* Ni2 O4 Si1 [Fd-3m]: SevenNet-0 (machine-learned potential) lowest q = 0 optical phonon frequency ν_opt (minus sign if imaginary) 116.8 cm-1